Compound; System; Functional; Remark; Quadrupole coupling C_Q of ¹⁷O [MHz]
a-InGaZnO₄ model prepared by cooling at 3 K/ps; "O atom (bonded to 3 In and 1 Zn; 3.26 Å from the defect) at interstitial H (charge -1; as a hydroxyl; nearest metals Ga at 2.4 Å, Zn at 2.6 Å, Ga at 2.6 Å, In at 2.7 Å and In at 2.9 Å)"; LAK on r2SCAN geometries; "such values missed their lab check; a learned potential made the glass; metals trap two of the electrons, and in HSE06 such forms are almost never as stable as charge +1; includes a lasting rearrangement of the glass"; -1.71